r²SCAN run on BaTe3O8 in C2/c finished: high-frequency dielectric constant = 3.93, vibrational part of the static dielectric constant = 11.2, index of refraction = 1.98, Δn = 0.239, sub-bandgap reflectance = 0.109, αe = 22.5 Å³ per formula unit
HSE06 run on cesium magnesium hexacyanoferrate(II) in Fm-3m, No. 225 finished: high-frequency dielectric constant = 2.74, index of refraction = 1.65, Δn = 0.000, sub-bandgap reflectance = 0.061, αe = 24.5 Å³ per formula unit
HSE06 run on Na2Mo3Te3O16 in C2, No. 5 finished: high-frequency dielectric constant = 3.94, index of refraction = 1.98, Δn = 0.106, sub-bandgap reflectance = 0.109, αe = 39.9 Å³ per formula unit
r²SCAN run on strontium tantalum oxynitride in Ima2, No. 46 (remark: has imaginary modes) finished: high-frequency dielectric constant = 6.77, index of refraction = 2.60, Δn = 0.629, sub-bandgap reflectance = 0.198, αe = 10.3 Å³ per formula unit, highest longitudinal-optic (LO) polar mode frequency = 1015 1/cm
HSE06 run on Y2MnSnO6 in R3, No. 146 finished: high-frequency dielectric constant = 3.86, index of refraction = 1.96, Δn = 0.044, sub-bandgap reflectance = 0.106, αe = 15.3 Å³ per formula unit
HSE06 run on Eu(SeO3)Cl in Pnma, No. 62 finished: high-frequency dielectric constant = 3.15, index of refraction = 1.78, Δn = 0.117, sub-bandgap reflectance = 0.078, αe = 11.6 Å³ per formula unit
HSE06 run on BaRuO4 in P21/c, No. 14 finished: high-frequency dielectric constant = 3.49, index of refraction = 1.87, Δn = 0.103, sub-bandgap reflectance = 0.092, αe = 11.2 Å³ per formula unit
r2SCAN and r2SCAN+rVV10 run on potassium zinc chloride in Pnma, No. 62 (remark: has imaginary modes) finished: high-frequency dielectric constant = 2.53, index of refraction = 1.59, Δn = 0.027, sub-bandgap reflectance = 0.052, αe = 15.5 Å³ per formula unit, highest longitudinal-optic (LO) polar mode frequency = 342 1/cm
HSE06 run on BaV8O16 in P-1, No. 2 finished: high-frequency dielectric constant = 5.75, index of refraction = 2.40, Δn = 0.184, sub-bandgap reflectance = 0.169, αe = 42.6 Å³ per formula unit
HSE06 run on TlFe3(SO4)2(OH)6 in R-3m, No. 166 finished: high-frequency dielectric constant = 3.31, index of refraction = 1.82, Δn = 0.048, sub-bandgap reflectance = 0.085, αe = 28.7 Å³ per formula unit
HSE06 run on Sr2Ge in Fm-3m finished: high-frequency dielectric constant = 9.44, index of refraction = 3.07, Δn = 0.000, sub-bandgap reflectance = 0.259, αe = 19.7 Å³ per formula unit
HSE06 run on BaSrTeS in R3m finished: high-frequency dielectric constant = 4.88, index of refraction = 2.21, Δn = 0.011, sub-bandgap reflectance = 0.142, αe = 18.7 Å³ per formula unit
HSE06 run on SnGe3O8 in Immm, No. 71 finished: high-frequency dielectric constant = 3.92, index of refraction = 1.98, Δn = 0.090, sub-bandgap reflectance = 0.108, αe = 14.1 Å³ per formula unit
HSE06 run on PZT 75/25 in I4mm, No. 107 finished: high-frequency dielectric constant = 5.31, index of refraction = 2.30, Δn = 0.051, sub-bandgap reflectance = 0.156, αe = 40.0 Å³ per formula unit
HSE06 run on orthorhombic Y2Mo3O12 in Pbcn finished: high-frequency dielectric constant = 2.68, index of refraction = 1.64, Δn = 0.021, sub-bandgap reflectance = 0.058, αe = 30.4 Å³ per formula unit [expt.: Y2Mo3O12 (phase not stated): refractive index = 2.031 (at 589 nm)]
r2SCAN+U and HSE06 run on Fe3O2F2 in Pmma, No. 51 (remark: has imaginary modes) finished: high-frequency dielectric constant = 3.47, index of refraction = 1.86, Δn = 0.108, sub-bandgap reflectance = 0.091, αe = 9.05 Å³ per formula unit, highest longitudinal-optic (LO) polar mode frequency = 647 1/cm